Within r²SCAN, CaCuSi4O10 [P4/ncc] (at 300 K) is found to have an upper cut-off frequency enclosing 50% of the integrated spectral thermal conductivity κ(ω) for 100 nm grains of 109 cm-1 and an upper cut-off frequency enclosing 90% of the integrated spectral thermal conductivity κ(ω) for 100 nm grains of 399 cm-1.
Within r²SCAN, rhombohedral SrTi4(AsO4)6 [R-3] (evaluated at temperature T = 300 K) is found to have an upper cut-off frequency enclosing 50% of the integrated spectral thermal conductivity κ(ω) for 100 nm grains of 84 cm-1 and an upper cut-off frequency enclosing 90% of the integrated spectral thermal conductivity κ(ω) for 100 nm grains of 301 cm-1.
Within r²SCAN, monoclinic lanthanum tetraphosphate (La2P4O13) [C2/c] (evaluated at temperature T = 300 K) is found to have an upper cut-off frequency enclosing 90% of the integrated spectral thermal conductivity κ(ω) for 100 nm grains of 171 cm-1.
Within r²SCAN, triclinic Sm2Zn(SO4)2(TeO3)2 [P-1] (evaluated at temperature T = 300 K) is found to have an upper cut-off frequency enclosing 90% of the integrated spectral thermal conductivity κ(ω) for 100 nm grains of 182 cm-1.
Within r²SCAN, chantalite (CaAl2SiO4(OH)4) (evaluated at temperature T = 300 K) is found to have an upper cut-off frequency enclosing 90% of the integrated spectral thermal conductivity κ(ω) for 100 nm grains of 343 cm-1.
Within r²SCAN, orthorhombic Na3Y(CO3)3 [Ama2] (evaluated at temperature T = 300 K) is found to have an upper cut-off frequency enclosing 50% of the integrated spectral thermal conductivity κ(ω) for 100 nm grains of 62 cm-1 and an upper cut-off frequency enclosing 90% of the integrated spectral thermal conductivity κ(ω) for 100 nm grains of 190 cm-1.
bixbyite-type samarium sesquioxide (evaluated at temperature T = 300 K) was studied in r²SCAN, where its upper cut-off frequency enclosing 50% of the integrated spectral thermal conductivity κ(ω) for 100 nm grains equals 65 cm-1 and its upper cut-off frequency enclosing 90% of the integrated spectral thermal conductivity κ(ω) for 100 nm grains equals 140 cm-1.
monoclinic disodium trititanate (Na2Ti3O7) [P2_1/m] (evaluated at temperature T = 300 K) was studied in r²SCAN, where its upper cut-off frequency enclosing 50% of the integrated spectral thermal conductivity κ(ω) for 100 nm grains equals 140 cm-1.
hexagonal Ba3Ir(CN)3 [P6_3/m] (evaluated at temperature T = 300 K) was studied in r²SCAN, where its upper cut-off frequency enclosing 50% of the integrated spectral thermal conductivity κ(ω) for 100 nm grains equals 49 cm-1.
Within r²SCAN, SrAl2O(BO3)2 [R-3c] (at 300 K) is found to have an upper cut-off frequency enclosing 50% of the integrated spectral thermal conductivity κ(ω) for 100 nm grains of 90 cm-1 and an upper cut-off frequency enclosing 90% of the integrated spectral thermal conductivity κ(ω) for 100 nm grains of 304 cm-1.
hexagonal strontium sulphate (SrSO4) [P6_422] (evaluated at temperature T = 600 K) was studied in r²SCAN, where its upper cut-off frequency enclosing 50% of the integrated spectral thermal conductivity κ(ω) for 100 nm grains equals 58 cm-1.
anhydrite II (anhydrous calcium sulfate) (evaluated at temperature T = 300 K) was studied in r²SCAN, where its upper cut-off frequency enclosing 50% of the integrated spectral thermal conductivity κ(ω) for 100 nm grains equals 101 cm-1 and its upper cut-off frequency enclosing 90% of the integrated spectral thermal conductivity κ(ω) for 100 nm grains equals 199 cm-1.
orthorhombic lithium dihydrogen phosphite (LiH2PO3) [Pna2_1] (evaluated at temperature T = 300 K) was studied in r²SCAN, where its upper cut-off frequency enclosing 50% of the integrated spectral thermal conductivity κ(ω) for 100 nm grains equals 66 cm-1.
hexagonal scandium(III) selenite (Sc2(SeO3)3) [P6_3/m] (evaluated at temperature T = 300 K) was studied in r²SCAN, where its upper cut-off frequency enclosing 50% of the integrated spectral thermal conductivity κ(ω) for 100 nm grains equals 44 cm-1 and its upper cut-off frequency enclosing 90% of the integrated spectral thermal conductivity κ(ω) for 100 nm grains equals 208 cm-1.
Within r²SCAN, GeO2 [Ama2] (at 600 K) is found to have an upper cut-off frequency enclosing 50% of the integrated spectral thermal conductivity κ(ω) for 100 nm grains of 70 cm-1 and an upper cut-off frequency enclosing 90% of the integrated spectral thermal conductivity κ(ω) for 100 nm grains of 207 cm-1.
Within r²SCAN, La3Ga5O12 [Ia-3d] (at 300 K) is found to have an upper cut-off frequency enclosing 50% of the integrated spectral thermal conductivity κ(ω) for 100 nm grains of 54 cm-1 and an upper cut-off frequency enclosing 90% of the integrated spectral thermal conductivity κ(ω) for 100 nm grains of 163 cm-1.